At the HSE06 on r2SCAN+rVV10 geometries level, the 8-formula-unit SrTiO3 perovskite supercell with 1 La substituted for Sr and 1 Sc for Ti (one quasi-random cell, stress-free) (remark: not checked against measurements) shows an energy with respect to 0.875 SrTiO3 + 0.125 LaScO3 in their perovskite phases of 25.5 meV per formula unit.